At the B2GP-PLYP-D3(BJ)//ωB97X-D3(BJ) level, dissociative electron attachment to gas-phase TiCl2(OH) forming OH⁻ and TiCl2 (remark: not checked against measurements) shows a thermodynamic threshold energy at 0 K of 3.22 eV.